Simulation summary

* ZrTi3Pd2 (Amm2): DFT (r2SCAN) mean distance from Ti to its 14 nearest neighbours 2.997 Å